Calculations on the initial uptake of MoO2Cl2 after the inhibitor (dimethylamino)trimethylsilane (100 Pa; a layer with a one-molecule gap in each cell wherever it stays) on Si(100)-(2×1), with one OH and one H on each dimer, and every OH on the same side of the row versus amorphous HfO2 with 6.7 OH per nm² (precursor at 10 Pa) with transition-state theory on r²SCAN+rVV10 (no better than guessing on published processes) (remark: this method missed its lab check on sticking probabilities; first steps on ideal surfaces, not a film's selectivity; one patch of a glass that a learned potential made; this approach missed its lab check on selectivity; uptake on hydroxylated Si is rough) yield a log10 of the uptake rate on hydroxylated Si over that on HfO2 (250 °C) of -5.7.